Simulation summary

## Nb (Im-3m), Li diffusion by exchange with a vacancy, Nb-site substitutional–vacancy pair, vacancy also on the Nb site
RPBE on r²SCAN geometries results
remark: the same calculation in r2SCAN missed its lab check on differences between solutes
intrinsic diffusion activation energy (equilibrium vacancies): 3.00 eV
extrinsic diffusion activation energy (fixed vacancy concentration): 0.39 eV

## RuTi (Pm-3m), Ir diffusion by exchange with a vacancy, Ru-substitutional, in a pair with V_Ru, rich limits at Δμ$_{i}$ = 0 or zero vacancy formation energy, whichever is reached first, without other compounds
r2SCAN results
remark: this method missed its lab check; an upper bound; diffusion in real samples may be far faster
diffusion activation energy at the equilibrium vacancy concentration under Ru-rich conditions: 7.64 eV
diffusion activation energy at the equilibrium vacancy concentration under Ti-rich conditions: 5.95 eV

## NbSi$_{2}$ (P6$_{2}$22), Pd diffusion by exchange with a vacancy, Si-substitutional, in a pair with V_Si, rich limits at Δμ$_{i}$ = 0 or zero vacancy formation energy, whichever is reached first, without other compounds
PBEsol on r²SCAN geometries results
remark: the same calculation in r2SCAN missed its lab check; diffusion in real samples may be far faster
diffusion activation energy at the equilibrium vacancy concentration under Nb-rich conditions: 2.43 eV
diffusion activation energy at the equilibrium vacancy concentration under Si-rich conditions: 3.42 eV

## Ta2C (P-3m1), Be migration by the vacancy mechanism, on Ta's site, paired with a vacancy of Ta, rich limits set by the pure elements or spontaneous vacancies, ignoring other compounds
PBEsol on r²SCAN geometries results
remark: the same calculation in r2SCAN missed its lab check; diffusion in real samples may be far faster
diffusion activation energy at the equilibrium vacancy concentration under Ta-rich conditions: 8.03 eV
diffusion activation energy at the equilibrium vacancy concentration under C-rich conditions: 7.03 eV

## RhAl (Pm-3m), Bi diffusion by exchange with a vacancy, Al-substitutional, in a pair with V_Al, rich limits at Δμ$_{i}$ = 0 or zero vacancy formation energy, whichever is reached first, without other compounds
optB86b-vdW on r²SCAN geometries results
remark: the same calculation in r2SCAN missed its lab check; an upper bound; diffusion in real samples may be far faster
diffusion activation energy at the equilibrium vacancy concentration under Rh-rich conditions: 1.27 eV
diffusion activation energy at the equilibrium vacancy concentration under Al-rich conditions: 3.00 eV

## IrO2 (P42/mnm), In migration by the vacancy mechanism, on Ir's site, paired with a vacancy of Ir, rich limits set by the pure elements or spontaneous vacancies, ignoring other compounds
r2SCAN results
remark: this method missed its lab check; diffusion in real samples may be far faster
diffusion activation energy at the equilibrium vacancy concentration under Ir-rich conditions: 8.68 eV
diffusion activation energy at the equilibrium vacancy concentration under O-rich conditions: 5.83 eV

## MoN (Pnma), Ca diffusion by exchange with a vacancy, on the Mo site, paired with a V_Mo, axes b < c < a, rich limits from the pure elements or spontaneous vacancy formation, competing phases ignored
PBEsol on r²SCAN geometries results
remark: the same calculation in r2SCAN missed its lab check; the perfect host can distort, which makes this less sure; a structure wasn't relaxed in its final electronic state; diffusion in real samples may be far faster
diffusion activation energy at the equilibrium vacancy concentration under Mo-rich conditions: 3.86 eV
diffusion activation energy at the equilibrium vacancy concentration under N-rich conditions: 2.79 eV

## NbAl$_{3}$ (I4/mmm), W diffusion by exchange with a vacancy, W on an Al site next to an Al vacancy, the lowest-energy complex having W shifted to Nb's site, μ limits set by elemental references or spontaneous vacancies, other phases excluded
RPBE on r²SCAN geometries results
remark: the same calculation in r2SCAN missed its lab check; an upper bound; diffusion in real samples may be far faster
diffusion activation energy at the equilibrium vacancy concentration under Nb-rich conditions: 2.09 eV
diffusion activation energy at the equilibrium vacancy concentration under Al-rich conditions: 2.65 eV

## AuAl$_{2}$ (Fm-3m), Nb diffusion by exchange with a vacancy, Al-substitutional, in a pair with V_Al, rich limits at Δμ$_{i}$ = 0 or zero vacancy formation energy, whichever is reached first, without other compounds
r2SCAN results
remark: this method missed its lab check; diffusion in real samples may be far faster
diffusion activation energy at the equilibrium vacancy concentration under Au-rich conditions: 2.22 eV
diffusion activation energy at the equilibrium vacancy concentration under Al-rich conditions: 2.95 eV

## RuSi (Pm-3m), Ir diffusion by exchange with a vacancy, Si-substitutional, in a pair with V_Si, rich limits at Δμ$_{i}$ = 0 or zero vacancy formation energy, whichever is reached first, without other compounds
r2SCAN results
remark: this method missed its lab check; an upper bound; diffusion in real samples may be far faster
diffusion activation energy at the equilibrium vacancy concentration under Ru-rich conditions: 1.90 eV
diffusion activation energy at the equilibrium vacancy concentration under Si-rich conditions: 2.17 eV

## Al (Fm-3m), Rh diffusion by exchange with a vacancy, Al-site substitutional–vacancy pair, vacancy also on the Al site
optB86b-vdW on r²SCAN geometries results
remark: the same calculation in r2SCAN missed its lab check on differences between solutes
intrinsic diffusion activation energy (equilibrium vacancies): 1.87 eV
extrinsic diffusion activation energy (fixed vacancy concentration): 1.35 eV

## TaN (P-6m2), Cd diffusion by exchange with a vacancy, Ta-substitutional, in a pair with V_Ta, rich limits at Δμ$_{i}$ = 0 or zero vacancy formation energy, whichever is reached first, without other compounds
optB86b-vdW on r²SCAN geometries results
remark: the same calculation in r2SCAN missed its lab check; diffusion in real samples may be far faster
diffusion activation energy at the equilibrium vacancy concentration under Ta-rich conditions: 6.50 eV
diffusion activation energy at the equilibrium vacancy concentration under N-rich conditions: 3.83 eV

## HfC (Fm-3m), Pt migration by the vacancy mechanism, on Hf's site, paired with a vacancy of Hf, rich limits set by the pure elements or spontaneous vacancies, ignoring other compounds
optB86b-vdW on r²SCAN geometries results
remark: the same calculation in r2SCAN missed its lab check; an upper bound; diffusion in real samples may be far faster
diffusion activation energy at the equilibrium vacancy concentration under Hf-rich conditions: 11.94 eV
diffusion activation energy at the equilibrium vacancy concentration under C-rich conditions: 10.53 eV

## Pd$_{2}$Si (P-62m), Pt diffusion by exchange with a vacancy, Pd-substitutional, in a pair with V_Pd, rich limits at Δμ$_{i}$ = 0 or zero vacancy formation energy, whichever is reached first, without other compounds
optB86b-vdW on r²SCAN geometries results
remark: the same calculation in r2SCAN missed its lab check; diffusion in real samples may be far faster
diffusion activation energy at the equilibrium vacancy concentration under Pd-rich conditions: 2.63 eV
diffusion activation energy at the equilibrium vacancy concentration under Si-rich conditions: 1.62 eV

## Mo$_{3}$Si (Pm-3n), Ta diffusion by exchange with a vacancy, Mo-substitutional, in a pair with V_Mo, rich limits at Δμ$_{i}$ = 0 or zero vacancy formation energy, whichever is reached first, without other compounds
PBEsol on r²SCAN geometries results
remark: the same calculation in r2SCAN missed its lab check; an upper bound; diffusion in real samples may be far faster
diffusion activation energy at the equilibrium vacancy concentration under Mo-rich conditions: 5.57 eV
diffusion activation energy at the equilibrium vacancy concentration under Si-rich conditions: 5.07 eV

## WC (P-6m2), Ca diffusion by exchange with a vacancy, W-substitutional, in a pair with V_W, rich limits at Δμ$_{i}$ = 0 or zero vacancy formation energy, whichever is reached first, without other compounds
optB86b-vdW on r²SCAN geometries results
remark: the same calculation in r2SCAN missed its lab check; may not be converged with the cell's size; diffusion in real samples may be far faster
diffusion activation energy at the equilibrium vacancy concentration under W-rich conditions: 9.45 eV
diffusion activation energy at the equilibrium vacancy concentration under C-rich conditions: 8.96 eV